First-principles data

In2PSb (Pmc21, orthorhombic) by CAM-B3LYP => calculated energy gap 2.74 eV
oxygen difluoride (I41/amd, tetragonal), under 0.5 GPa by rev-vdW-DF2 => calculated energy gap 2.52 eV
Nb3Au2 (I4/mmm, tetragonal), uniaxial [001] strain of +1.5% by WC => calculated energy gap 0.00 eV
BaLiBi (P63/mmc, hexagonal), under +3.6% shear between [0001] and [1-100] by GW (G0W0@HSE06) => calculated energy gap 1.32 eV
Si3Ge5 (R3m, rhombohedral) by evGW0@r2SCAN => calculated energy gap 0.95 eV
BaSrAgBi (F-43m, cubic), biaxially strained by +2% in the (111) plane by PBEsol => calculated energy gap 0.00 eV
La2CdPtO6 (R-3, rhombohedral), uniaxial [1-100] strain of +1.2% by HSE06 => calculated energy gap 3.43 eV
Sn2GeSi5 (Ima2, orthorhombic) by HSE12 => calculated energy gap 0.88 eV